Relaxed structures from a DFT study of Si2Cl6 adsorbed on Si-terminated C54-TiSi2(111) precovered with 3.7 CH3CH(CH3)O per nm²

They can include metastable forms and reference structures, such as a clean host or a free molecule. Learned potentials proposed many of the starting structures, and made any amorphous part.

A slab (C15Cl6H35O5Si50Ti24), relaxed in rev-vdW-DF2 with the first 30 atoms held:
135
Lattice="11.8869 0 0 -3.2621 11.4608 0 0 0 27.5" pbc="T T F"
Si 0.07 2.651 6
Si 6.014 2.651 6
Si 2.945 6.471 6
Si 8.889 6.471 6
Si -0.123 10.292 6
Si 5.82 10.292 6
Si 3.042 1.896 6.934
Si 8.986 1.896 6.934
Si -0.026 5.716 6.934
Si 5.917 5.716 6.934
Si 2.849 9.536 6.934
Si 8.792 9.536 6.934
Ti 5.072 0.384 7.256
Ti 11.016 0.384 7.256
Ti 2.004 4.204 7.256
Ti 7.947 4.204 7.256
Ti -1.065 8.024 7.256
Ti 4.879 8.024 7.256
Ti -0.968 3.448 8.19
Ti 4.975 3.448 8.19
Ti 1.907 7.269 8.19
Ti 7.85 7.269 8.19
Ti -1.162 11.089 8.19
Ti 4.782 11.089 8.19
Si 1.062 1.936 8.512
Si 7.005 1.936 8.512
Si 3.937 5.757 8.512
Si 9.88 5.757 8.512
Si 0.868 9.577 8.512
Si 6.812 9.577 8.512
Si 3.986 1.205 9.446
Si 9.923 1.183 9.435
Si 0.923 5.025 9.445
Si 6.869 5.011 9.452
Si 3.83 8.846 9.457
Si -2.115 8.856 9.457
Si 8.867 3.441 9.703
Si 2.913 3.456 9.722
Si -0.147 7.272 9.711
Si 5.802 7.265 9.725
Si 2.727 11.078 9.734
Si 8.657 11.085 9.733
Si 5.883 2.681 10.53
Si 2.822 6.48 10.543
Si 8.751 6.498 10.512
Si -0.06 2.725 10.565
Si 5.73 10.342 10.673
Si -0.206 10.352 10.66
Ti 7.914 1.191 11.048
Ti 1.945 1.197 11.052
Ti -1.103 5.006 11.055
Ti 4.862 4.972 11.104
Ti 1.816 8.798 11.079
Ti 7.76 8.794 11.092
Ti 7.85 4.221 11.885
Ti -1.127 8.073 11.91
Ti 4.805 8.066 11.92
Ti 4.922 0.346 11.987
Ti 10.855 0.334 12.002
Ti 1.887 4.222 11.955
Si -2.196 10.327 12.147
Si 3.885 2.707 12.151
Si 9.879 2.76 12.185
Si 0.799 6.512 12.193
Si 6.721 6.496 12.227
Si 3.749 10.347 12.164
Si 9.084 6.397 12.844
Si 0.343 2.296 12.904
Si 6.221 2.538 12.874
Si 3.178 6.395 12.89
Si 0.447 9.472 13.415
Si 6.357 9.468 13.428
O 0.6 11.196 13.676
O 6.507 11.188 13.688
O 1.153 3.446 13.909
H 3.099 1.456 14.46
H 9.056 1.472 14.461
H -0.846 5.255 14.508
H 4.027 11.184 14.789
C 3.427 0.482 14.872
C 9.326 0.482 14.875
H 7.129 7.025 14.947
H 1.324 7.065 14.935
O 1.092 9.121 14.914
O 7.012 9.103 14.916
H -1.851 11.113 14.872
H 1.538 5.006 15.146
H 9.412 8.118 15.149
H 10.657 3.665 15.222
C 0.882 4.12 15.185
H 11.367 1.013 15.314
H 5.42 1.227 15.274
C -0.568 4.541 15.297
H 3.518 8.21 15.297
C 4.839 11.321 15.518
C 1.399 7.926 15.628
C 7.308 7.893 15.614
C -1.007 11.265 15.562
C 10.483 0.628 15.844
C 4.613 0.689 15.794
C 8.771 7.936 16.024
H -0.717 10.295 15.986
H 5.074 10.352 15.979
Cl 7.932 3.831 16.149
C 2.825 8.054 16.137
H 1.734 11.183 16.148
H 2.328 2.847 16.179
Cl 4.465 4.644 16.212
H 7.739 0.539 16.304
C 1.312 3.228 16.335
H -0.742 5.017 16.275
H 7.479 11.12 16.293
H 1.911 0.447 16.385
H -0.612 7.63 16.393
H 0.622 2.382 16.459
H 9.067 6.981 16.486
H 5.348 7.69 16.532
H 10.211 1.34 16.64
H 4.301 1.288 16.662
H 3.122 7.145 16.679
C 0.411 7.739 16.771
C 6.398 7.789 16.826
H 8.934 8.745 16.756
H 2.901 8.912 16.825
H 1.305 3.811 17.27
H 0.668 6.84 17.353
H 6.681 6.915 17.431
H 0.448 8.606 17.45
H 6.509 8.681 17.463
Si 7.338 3.821 18.109
Si 5.026 4.323 18.156
Cl 7.668 1.963 18.918
Cl 3.982 2.749 18.965
Cl 8.428 5.198 19.172
Cl 4.597 5.965 19.306

A slab (C15Cl6H35O5Si50Ti24), relaxed in rev-vdW-DF2 with the first 30 atoms held:
135
Lattice="11.8869 0 0 -3.2621 11.4608 0 0 0 27.5" pbc="T T F"
Si 0.07 2.651 6
Si 6.014 2.651 6
Si 2.945 6.471 6
Si 8.889 6.471 6
Si -0.123 10.292 6
Si 5.82 10.292 6
Si 3.042 1.896 6.934
Si 8.986 1.896 6.934
Si -0.026 5.716 6.934
Si 5.917 5.716 6.934
Si 2.849 9.536 6.934
Si 8.792 9.536 6.934
Ti 5.072 0.384 7.256
Ti 11.016 0.384 7.256
Ti 2.004 4.204 7.256
Ti 7.947 4.204 7.256
Ti -1.065 8.024 7.256
Ti 4.879 8.024 7.256
Ti -0.968 3.448 8.19
Ti 4.975 3.448 8.19
Ti 1.907 7.269 8.19
Ti 7.85 7.269 8.19
Ti -1.162 11.089 8.19
Ti 4.782 11.089 8.19
Si 1.062 1.936 8.512
Si 7.005 1.936 8.512
Si 3.937 5.757 8.512
Si 9.88 5.757 8.512
Si 0.868 9.577 8.512
Si 6.812 9.577 8.512
Si 3.989 1.205 9.447
Si 9.923 1.182 9.436
Si 0.92 5.027 9.444
Si 6.873 5.014 9.453
Si 3.824 8.848 9.453
Si -2.114 8.855 9.458
Si 8.869 3.441 9.707
Si 2.914 3.454 9.715
Si -0.147 7.275 9.72
Si 5.797 7.264 9.705
Si 2.73 11.08 9.735
Si 8.657 11.084 9.737
Si 5.889 2.687 10.532
Si 2.818 6.479 10.54
Si 8.77 6.506 10.533
Si -0.063 2.721 10.556
Si 5.732 10.342 10.674
Si -0.203 10.354 10.663
Ti 1.944 1.198 11.052
Ti 7.915 1.188 11.052
Ti -1.098 5 11.067
Ti 4.859 4.978 11.103
Ti 1.818 8.802 11.094
Ti 7.757 8.792 11.087
Ti 1.891 4.221 11.938
Ti 7.858 4.223 11.891
Ti -1.129 8.074 11.928
Ti 4.795 8.057 11.89
Ti 10.855 0.324 12.011
Ti 4.934 0.353 11.985
Si 3.89 2.711 12.139
Si 9.87 2.742 12.191
Si 0.799 6.512 12.191
Si 6.747 6.502 12.165
Si -2.189 10.33 12.152
Si 3.763 10.343 12.171
Si 0.332 2.298 12.889
Si 6.227 2.547 12.877
Si 3.162 6.415 12.892
Si 9.116 6.371 12.882
Si 6.314 9.425 13.418
Si 0.452 9.514 13.431
O 6.576 11.113 13.735
O 0.626 11.239 13.691
O 1.124 3.462 13.886
H 3.125 1.531 14.402
H 9.275 1.42 14.587
H 0.554 5.288 14.629
H 7.018 6.868 14.676
H 4.051 11.333 14.699
H -1.805 11.145 14.849
C 9.412 0.384 14.947
C 3.443 0.573 14.855
O 6.828 8.922 14.924
O 1.085 9.161 14.935
H 10.536 3.723 15.021
C 0.749 4.283 15.042
H 1.71 7.195 15.082
H 5.442 1.303 15.262
H 2.855 4.655 15.413
H -0.761 7.203 15.395
H 4.749 7.349 15.526
C 6.893 7.607 15.492
C 4.829 11.321 15.476
H 11.461 0.692 15.552
C -1.003 11.398 15.558
C -0.503 3.772 15.723
C 1.245 7.976 15.717
C 4.612 0.814 15.791
H 9.005 7.877 15.795
H 4.931 10.3 15.87
C 10.518 0.33 15.983
C 1.96 4.31 15.956
H -0.711 10.491 16.103
H -0.338 2.779 16.163
C 5.6 7.288 16.222
C -0.104 7.491 16.23
H 1.705 11.327 16.218
H 7.76 0.513 16.295
H 1.857 0.662 16.284
H 7.403 10.762 16.336
H 2.16 3.302 16.355
Cl 7.37 3.601 16.444
C 8.127 7.57 16.378
H -0.78 4.461 16.535
H 3.115 8.774 16.454
H 4.292 1.481 16.609
H 5.634 6.264 16.626
H 10.253 0.972 16.838
H 1.784 4.989 16.804
H 8.302 6.555 16.768
H -0.597 8.29 16.805
H 0.021 6.625 16.897
C 2.196 8.325 16.854
H 5.435 7.988 17.056
H 8.012 8.259 17.23
H 2.467 7.427 17.431
H 1.722 9.049 17.537
Si 7.496 3.225 18.456
Cl 6.954 1.283 18.841
Cl 4.191 4.531 18.804
Cl 9.427 3.522 19.088
Si 6.043 4.591 19.686
Cl 6.724 6.519 19.744
Cl 5.912 3.867 21.598

A slab (C15Cl6H35O5Si50Ti24), relaxed in rev-vdW-DF2 with the first 30 atoms held:
135
Lattice="11.8869 0 0 -3.2621 11.4608 0 0 0 27.5" pbc="T T F"
Si 0.07 2.651 6
Si 6.014 2.651 6
Si 2.945 6.471 6
Si 8.889 6.471 6
Si -0.123 10.292 6
Si 5.82 10.292 6
Si 3.042 1.896 6.934
Si 8.986 1.896 6.934
Si -0.026 5.716 6.934
Si 5.917 5.716 6.934
Si 2.849 9.536 6.934
Si 8.792 9.536 6.934
Ti 5.072 0.384 7.256
Ti 11.016 0.384 7.256
Ti 2.004 4.204 7.256
Ti 7.947 4.204 7.256
Ti -1.065 8.024 7.256
Ti 4.879 8.024 7.256
Ti -0.968 3.448 8.19
Ti 4.975 3.448 8.19
Ti 1.907 7.269 8.19
Ti 7.85 7.269 8.19
Ti -1.162 11.089 8.19
Ti 4.782 11.089 8.19
Si 1.062 1.936 8.512
Si 7.005 1.936 8.512
Si 3.937 5.757 8.512
Si 9.88 5.757 8.512
Si 0.868 9.577 8.512
Si 6.812 9.577 8.512
Si 3.991 1.205 9.448
Si 9.924 1.183 9.436
Si 0.919 5.028 9.444
Si 6.87 5.013 9.454
Si 3.822 8.847 9.453
Si -2.118 8.855 9.452
Si 8.869 3.442 9.708
Si 2.911 3.454 9.715
Si -0.148 7.275 9.709
Si 5.798 7.266 9.707
Si 2.732 11.079 9.736
Si 8.659 11.084 9.734
Si 5.891 2.689 10.532
Si 2.819 6.478 10.548
Si 8.764 6.501 10.535
Si -0.062 2.723 10.563
Si 5.735 10.343 10.677
Si -0.2 10.356 10.663
Ti 1.946 1.195 11.048
Ti 7.917 1.19 11.054
Ti -1.103 5.004 11.066
Ti 4.858 4.978 11.107
Ti 1.816 8.801 11.098
Ti 7.761 8.793 11.09
Ti 1.889 4.221 11.943
Ti 7.856 4.226 11.892
Ti -1.149 8.066 11.899
Ti 4.786 8.059 11.888
Ti 10.87 0.327 12.003
Ti 4.945 0.353 11.981
Si 3.89 2.703 12.136
Si 9.876 2.744 12.194
Si 0.792 6.511 12.177
Si 6.735 6.503 12.176
Si -2.173 10.328 12.16
Si 3.772 10.347 12.18
Si 0.347 2.291 12.896
Si 6.228 2.547 12.877
Si 3.145 6.431 12.908
Si 9.082 6.407 12.895
Si 6.294 9.434 13.425
Si 0.381 9.511 13.42
O 6.629 11.108 13.739
O 0.694 11.197 13.721
O 1.161 3.453 13.878
H 3.245 1.518 14.417
H 9.377 1.445 14.558
H 6.218 6.881 14.743
H 4.136 11.391 14.724
H -1.219 4.486 14.761
H 0.236 7.037 14.818
C 9.5 0.415 14.941
C 3.525 0.552 14.877
H 1.147 5.236 14.852
O 6.754 8.886 14.938
H -1.726 11.133 14.86
O 0.828 9.017 14.96
C 0.905 4.197 15.117
H 5.536 1.238 15.302
H 11.553 0.767 15.51
C -0.546 4.104 15.544
C 6.394 7.631 15.543
C 4.915 11.397 15.5
C 0.411 7.802 15.601
C -0.941 11.418 15.576
H 4.305 8.18 15.696
H -1.671 8.417 15.684
C 4.698 0.746 15.816
H -0.829 3.067 15.779
H 2.917 3.74 15.774
H 8.432 6.946 15.785
H 4.997 10.395 15.936
C 10.629 0.367 15.95
H 2.417 7.052 15.953
C 1.888 3.706 16.165
H -0.662 10.544 16.17
H 1.774 11.236 16.21
H 7.861 0.628 16.291
H 1.9 0.711 16.257
C 5.108 7.791 16.338
C -0.898 8.006 16.35
H 7.55 10.793 16.274
Cl 7.695 3.465 16.358
C 7.556 7.181 16.405
H 1.652 2.676 16.467
H -0.696 4.707 16.454
C 1.531 7.358 16.525
H 4.39 1.385 16.659
H 4.788 6.815 16.736
H -1.258 7.041 16.733
H 10.366 0.978 16.828
H 7.279 6.283 16.973
H 1.836 4.342 17.06
H 7.83 7.975 17.118
H 1.205 6.516 17.154
H 1.817 8.191 17.188
H 5.254 8.48 17.187
H -0.764 8.684 17.209
Si 7.287 3.305 18.359
Cl 5.652 4.457 18.814
Cl 6.885 1.355 18.857
Cl 10.744 2.814 19.166
Cl 9.589 5.943 19.268
Si 9.126 3.983 19.642
Cl 8.684 3.752 21.628

A slab (C15Cl6H35O5Si50Ti24), relaxed in rev-vdW-DF2 with the first 30 atoms held:
135
Lattice="11.8869 0 0 -3.2621 11.4608 0 0 0 27.5" pbc="T T F"
Si 0.07 2.651 6
Si 6.014 2.651 6
Si 2.945 6.471 6
Si 8.889 6.471 6
Si -0.123 10.292 6
Si 5.82 10.292 6
Si 3.042 1.896 6.934
Si 8.986 1.896 6.934
Si -0.026 5.716 6.934
Si 5.917 5.716 6.934
Si 2.849 9.536 6.934
Si 8.792 9.536 6.934
Ti 5.072 0.384 7.256
Ti 11.016 0.384 7.256
Ti 2.004 4.204 7.256
Ti 7.947 4.204 7.256
Ti -1.065 8.024 7.256
Ti 4.879 8.024 7.256
Ti -0.968 3.448 8.19
Ti 4.975 3.448 8.19
Ti 1.907 7.269 8.19
Ti 7.85 7.269 8.19
Ti -1.162 11.089 8.19
Ti 4.782 11.089 8.19
Si 1.062 1.936 8.512
Si 7.005 1.936 8.512
Si 3.937 5.757 8.512
Si 9.88 5.757 8.512
Si 0.868 9.577 8.512
Si 6.812 9.577 8.512
Si 3.988 1.205 9.447
Si 9.922 1.182 9.436
Si 0.919 5.027 9.445
Si 6.873 5.014 9.453
Si 3.823 8.848 9.453
Si -2.115 8.855 9.457
Si 8.868 3.441 9.707
Si 2.913 3.454 9.715
Si -0.147 7.276 9.72
Si 5.797 7.264 9.704
Si 2.73 11.08 9.735
Si 8.656 11.084 9.737
Si 5.888 2.687 10.532
Si 2.817 6.478 10.54
Si 8.77 6.505 10.532
Si -0.064 2.721 10.556
Si 5.732 10.341 10.675
Si -0.204 10.354 10.662
Ti 1.944 1.198 11.051
Ti 7.915 1.188 11.052
Ti -1.099 5.001 11.068
Ti 4.859 4.978 11.103
Ti 1.818 8.802 11.094
Ti 7.757 8.792 11.087
Ti 1.89 4.221 11.939
Ti 7.857 4.223 11.891
Ti -1.131 8.074 11.927
Ti 4.792 8.057 11.888
Ti 10.854 0.322 12.011
Ti 4.933 0.353 11.984
Si 3.889 2.711 12.14
Si 9.868 2.74 12.191
Si 0.797 6.512 12.192
Si 6.744 6.502 12.164
Si -2.19 10.33 12.152
Si 3.762 10.343 12.171
Si 0.329 2.297 12.886
Si 6.225 2.547 12.877
Si 3.159 6.416 12.892
Si 9.11 6.375 12.883
Si 6.307 9.422 13.419
Si 0.449 9.515 13.431
O 6.578 11.108 13.737
O 0.626 11.239 13.691
O 1.119 3.459 13.886
H 3.125 1.532 14.401
H 9.288 1.416 14.592
H 0.524 5.28 14.626
H 6.946 6.85 14.679
H 4.049 11.352 14.691
H -1.807 11.143 14.846
C 9.414 0.378 14.95
C 3.441 0.573 14.854
O 6.818 8.911 14.923
O 1.074 9.159 14.937
H 10.528 3.692 15.028
C 0.734 4.279 15.04
H 1.69 7.192 15.101
H 5.44 1.302 15.265
H -0.791 7.207 15.341
H 2.835 4.679 15.408
H 4.69 7.407 15.522
C 6.841 7.595 15.494
C 4.824 11.326 15.471
H 11.462 0.668 15.566
C -1.007 11.401 15.556
C -0.509 3.751 15.725
C 1.208 7.973 15.722
C 4.607 0.814 15.792
H 8.961 7.792 15.804
H 4.913 10.301 15.858
C 10.515 0.313 15.991
C 1.946 4.324 15.953
H -0.716 10.497 16.106
H -0.328 2.76 16.163
C 5.536 7.317 16.22
C -0.156 7.49 16.195
H 1.699 11.328 16.222
H 7.758 0.515 16.293
H 1.85 0.668 16.277
H 7.389 10.744 16.345
H 2.16 3.319 16.351
C 8.069 7.522 16.386
Cl 7.321 3.602 16.453
H -0.792 4.434 16.541
H 3.053 8.773 16.52
H 4.285 1.483 16.608
H 5.535 6.293 16.625
H 10.25 0.958 16.846
H 1.762 5.001 16.801
H 8.206 6.506 16.786
H -0.664 8.288 16.759
H -0.054 6.621 16.862
C 2.123 8.32 16.889
H 5.393 8.022 17.054
H 7.975 8.223 17.231
H 2.379 7.42 17.469
H 1.626 9.039 17.561
Si 7.454 3.23 18.465
Cl 4.138 4.51 18.813
Cl 6.933 1.282 18.854
Cl 9.383 3.549 19.093
Si 5.99 4.584 19.695
Cl 6.652 6.519 19.751
Cl 5.862 3.862 21.607
